Simulation summary

Crystal & Symmetry & Case & Functional & Remark & Result \\
\hline
CsLiTeCl$_6$ & P312 & neutral native Cl interstitial ($\mathrm{Cl_{i}}$), pure-element reservoirs, 27-atom supercell & DFT-r2SCAN & doubtful: the cell, or its vacuum, may be too small for this result & defect formation energy 0.7 eV \\
Sc$_2$Se & - & thin (100)-oriented layer, roughly 7 Å in thickness, outermost Sc sites occupied by Ag & HSEsol & doubtful: this k-mesh is coarse for a metal & work function 4.0 eV \\
TaNbGe & Pnma & - & DFT-PBEsol & - & lowest optical phonon at the zone centre (negative if imaginary) 75.27 cm⁻¹ \\
CrWNb2C2 & P4mm & (110) slab, t_film = 4.4 Å & DFT-PBEsol & - & work function 4.4 eV \\